First-principles data

orthorhombic HfZr<sub>3</sub>CN<sub>3</sub> [Pmmm, no. 47], V<sub>Hf</sub><sup>0</sup> defect, 32-atom cell by DFT (r2SCAN) => near-Fermi-level density of states (DOS, window half-width ≈ 0.4 eV) 0.226 states/eV per atom
orthorhombic ordered W<sub>0.5</sub>Mo<sub>0.5</sub>GeSi [Cmmm, no. 65], (100)-oriented surface, 7.0 Å film by DFT (PBE) => surface formation energy 1.86 J/m^2
hexagonal Ta<sub>2</sub>NbN<sub>3</sub> [P-62c, no. 190], Sb<sub>Ta</sub> defect (6-fold site), 1 in 12 by DFT (PBEsol) => near-Fermi-level density of states (DOS, window half-width ≈ 0.4 eV) 0.148 states/eV per atom
monoclinic ordered Cd<sub>0.5</sub>Zn<sub>0.5</sub>Se [Cm, no. 8], (010)-oriented surface, 8.3 Å film by DFT-LDA => electron affinity (EA) 4.11 eV